Computed values

| formula | case | theory | remark | result |
|---|---|---|---|---|
| Si-doped antipolar orthorhombic Pbca Hf0.25Zr0.75O2 with 3.12% of the cation sites occupied by Si | stress-free, one quasi-random Zr24Hf7SiO64 cell | HSE06 on r²SCAN+rVV10 geometries | not checked against measurements | calculated bandgap (counting any defect levels) 5.28 eV |
| non-centrosymmetric orthorhombic Pca21 ZrO2 with Se on 6.25% of the anion positions | stress-free, Zr32O60Se4 cell, uniform polarization reversal with oxygen crossing the cation planes, through Pbcm | HSE06 on r²SCAN+rVV10 geometries | - | calculated bandgap (at the transition state) 3.13 eV |